HSE06 on r2SCAN geometries predicts that an O atom (bonded to 2 Ga and 1 Zn; 3.70 Å from the defect) at interstitial H (charge +1; as a hydroxyl; nearest metals In at 2.4 Å, Zn at 2.5 Å, Zn at 2.6 Å, In at 2.6 Å and Ga at 2.7 Å) in amorphous InGaZnO4 (remark: such values missed their lab check; a learned potential made the glass) has a C_Q (e²qQ/h) of ¹⁷O of 4.30 MHz.